Simulation summary

- (111) face of bare gold, ordered monolayer of the phosphonic acid C4H11O3P (R-PO(OH)2 → RPO3* + H2, R = butyl), packing density 4.58 molecules/nm², 1 per supercell: BEEF-vdW on rev-vdW-DF2 geometries (remark: this kind of calculation missed its lab check; such changes were mostly too negative; without the herringbone reconstruction) change in work function after coating (Δφ) 0.27 eV
- amorphous Ga-Zn oxide (Ga:Zn = 1:5), O atom (of a hydroxyl; neighbours Zn at 2.01 Å (which has 4 O), Zn at 2.09 Å (4 O), Zn at 2.18 Å (4 O); H at 0.969 Å; 0.97 Å from the defect) at interstitial H (charge +1; as a hydroxyl; nearest metals Zn at 2.6 Å, Zn at 2.7 Å, Zn at 2.8 Å, Zn at 3.0 Å and Zn at 3.0 Å), 1 eV broadening, energy scale calibrated to ZnO's measured peak: r2SCAN with a full core hole (remark: such values missed their lab check; a learned potential made the glass; includes a lasting rearrangement of the glass) E_onset (O K-edge, σ = 0.25 Mb) 533.52 eV, normalized first moment of the O K-edge XAS spectrum over 528–548 eV 539.21 eV, location of the 1st of 2 maxima in the O K-edge absorption cross-section 536.0 eV, O K-edge NEXAFS peak energy (2nd peak out of 2) 544.7 eV
- solid In2(C4H11OSi)2(CH2SiMe3)4 (C4H11OSi has SMILES C[Si](C)(C)C[O-], CH2SiMe3 has SMILES C[Si](C)(C)[CH2-]), molecular solid in P-1, primitive cell of 2 formula units, assumed to pack like the corresponding gallium compound: rev-vdW-DF2 average indium–oxygen bond length 2.204 angstrom, average indium–carbon bond length 2.179 angstrom, shortest intermolecular H···H distance 2.13 angstrom, shortest non-bonded C...H distance between molecules 2.77 angstrom, shortest non-bonded Si...H distance between molecules 3.22 angstrom
- InF3(01-12), ligand transfer F* + Zn(CH3)2 → CH3* + ZnF(CH3), which hands CH3 to a top In atom (originally bonded to 6 F), 1.17 nm² cell: r2SCAN+rVV10 (remark: the saddle may be that of another motion) TS Bader partial charge on the reacting F atom -0.77 e, TS Bader partial charge on the reacting Zn atom 0.98 e, TS Bader partial charge on the reacting C atom -0.51 e
- reaction Ru(C6H6)(chd)* → Ru(C6H6)* + chd* on Al-terminated RuAl(100) precovered with 14.9 Al per nm², 1.61 nm² cell, chd: 1,3-cyclohexadiene: harmonic transition-state theory on rev-vdW-DF2 (remark: this method missed its lab check on clean surfaces' barriers; the barrier may be too high, as the path starts above the reactants' lowest state; the layer is metastable; no saddle, and the path may rise further; may be too fast, as any rise to the separated fragments isn't counted) log10 k_fwd (s⁻¹) at 200 °C -20.3, log10 k_fwd (s⁻¹) at 300 °C -14.5, log10 k_fwd (s⁻¹) at 400 °C -10.4, log10 of the fraction of gas-phase collisions with the surface that lead to reaction at 300 °C -24.8
- the gas-phase silylation SiH2I2 + Si2Cl6 → SiHI2SiCl3 + SiHCl3: ωB97X-D3(BJ) Si-Si distance (new bond in the first product) 2.31 Å, Si-Si Mayer bond order (new bond in the first product) 0.91, net atomic charge on the first product's reaction-site Si from Hirshfeld population analysis 0.15 e, d(Si–H) of the new bond in the second product 1.47 angstrom, Mayer's bond order for the new silicon-hydrogen bond in the second-listed product 0.94, Hirshfeld atomic charge of Si in the second reaction product 0.35 e
- interstitial O near the interface of amorphous Al2O3 on amorphous SiO2, 3.4 Å into the amorphous Al2O3 from interface 1, bonded to 1 O + 1 Si at charge +1, bonded to 2 Si at charge -2: HSE06 (remark: one site in one model; a metastable level; includes a wider rearrangement of the stack; the defect moves or rebonds away from this site; not converged with the cell's size; an unsure charge correction; its depth differs with its charge; this method missed its lab check) ε(-1/-2) − E_VBM, a-Al2O3 0.16 eV, trap depth below the conduction band of amorphous Al2O3, -1/-2 transition 5.28 eV, ε(-1/-2) − E_VBM, a-SiO2 0.68 eV, trap depth below the conduction band of amorphous SiO2, -1/-2 transition 6.79 eV
- 6-atom Co cluster on the bare m-ZrO2(-111) surface, lowest-energy flat-lying configuration: r2SCAN+rVV10 (remark: the flat form isn't level) shortest Co-Co distance in the cluster 2.25 angstrom, shortest distance to a surface O atom 1.89 angstrom, net Bader charge of the cluster 0.56 e, total Hirshfeld spin moment of the cluster 12.2 μ_B, energy to detach the cluster from the support with its shape held frozen (positive if bound) 7.47 eV